Calculated properties

vacant Ge site near the boundary between GeO$_2$ and a Ge(001) substrate, 3.5 Å into the Ge from interface 1, at a site bonded to 4 Ge | DFT-HSE06 (remark: one site in one model; shallow levels aren't counted; a nearby site is lower; a lower state of another sort isn't counted) | energetically favored charge state with E$_F$ at the VBM of germanium: -1 e | equilibrium defect charge for the Fermi level at E$_C$ of Ge: -2 e